MoSi2-type Au2Al by revPBE → enthalpy of formation -0.31 eV atom⁻¹ [measured: Au2Al (γ): formation enthalpy -104.7 kJ/mol]